DFT results

MgAuGa [P-62m] by DFT-r2SCAN => optical dielectric constant (real part, 633 nm) -13, imaginary part of the dielectric function at 633 nm 19